First-principles data

## GeSb2S4 (R-3m)
optB88-vdW results
electronic density of states near the Fermi level (within about 0.2 eV): 0.458 states/eV per atom
total energy with respect to the R3m structure: 237.3 meV/atom

## Hf2TiS3Se3 (P3m1), (0001) plane strained biaxially by -1.2%
PBE+D3(BJ) results
volume per atom: 21.3 A^3/atom

## Ba2CuSe3 (P-6), 1.5 GPa
GGA-PBEsol results
calculated energy band gap: 0.00 eV

## Mg3CoSi2O8 (Imma)
r²SCAN results
largest local magnetic moment (spin contribution): 2.680 Bohr magnetons

## MgHgSe2 (R3m)
r²SCAN results
remark: without LO-TO splitting
highest Γ-point phonon frequency: 271 cm^-1

## BaSrNiAsO6 (F-43m), +1% [001] uniaxial strain
LDA results
remark: doubtful
electronic density of states near the Fermi level (within about 0.2 eV): 0.466 states/eV per atom

## Mg2Cd2SeTe3 (R3m)
GGA-PBE results
reciprocal of the direction-averaged inverse hole effective mass: 0.293 mₑ
Hill-averaged shear modulus GH: 13.12 GPa
Young's modulus (Voigt–Reuss–Hill average): 35.17 GPa
elastic stiffness constant C11: 57.60 GPa
elastic stiffness constant C12: 27.64 GPa

## BaPbSn2O6 (P4/mmm), +3.6% [110]/[001] shear strain
GGA-PBEsol results
calculated lowest direct bandgap: 1.900 eV